formula  case  method  remark  result
Cl/Si(001)-(2×1) (fully covered apart from the reacting sites)  band of the bend of SeH bonded to Si (one mode per cell) at the reacting site after the step H2Se(g) → SeH* + H* (at the two atoms of one dimer (bare Si and bare Si)), 2.4 nm² cell  PBEsol  not checked against measurements; the product may have lower forms; rough, from few k-points  sum of the two in-plane components of the infrared intensity per cell 68 km/mol
OH-terminated α-cristobalite SiO2(101) with 4.9 single Si-OH groups per nm²  band of the O-C stretch of CH3 bonded to O (mixed with the skeletal bend at Si bonded to C and three O; 2 modes per cell) at the reacting site after the step O-H* + Si(nPr)(OMe)3 → O-Si(nPr)(OMe)2* + MeOH, 1.6 nm² cell  PBEsol  not checked against measurements; the product may have lower forms; rough, from few k-points  sum of the two in-plane components of the infrared intensity per cell 460 km/mol
β-Si3N4(0001) with 6.0 NH2 and 6.0 NH per nm²  band of the scissor of NH2 bonded to Si (3 modes per cell) at the reacting site after the step N-H* + Hf(NMe2)4 → N-Hf(NMe2)3* + HNMe2, 1.5 nm² cell  rev-vdW-DF2  not checked against measurements; the product may have lower forms  infrared intensity I_⊥ (per cell, field perpendicular to the surface plane) 55 km/mol